Formula & Space group & System & Method & Result \\
\hline
wurtzite InAs & P63mc & - & SevenNet-l3i5 (machine-learned potential) & frequency of the lowest Γ-point optical mode (negative values denote imaginary frequencies) 48.65 cm^-1 \\
hexagonal niobium diboride & - & - & r2SCAN & frequency of the lowest Γ-point optical mode (negative values denote imaginary frequencies) 424.7 cm^-1 \\
hexagonal Cu5Ca & No. 191 & biaxial ε_∥ = +1.5%, (0001) plane & LDA & density of electronic states g(E) within roughly 0.2 eV on either side of the Fermi level 0.419 states/eV per atom \\
PbZrO3 & P4mm & +0.75% biaxial strain in the (100) plane & CHGNet 0.3.0 (machine-learned potential) & total energy per atom referenced to zero strain 0.954 meV atom⁻¹; mean in-plane stress σ_∥ (positive = tensile) 1.308 GPa \\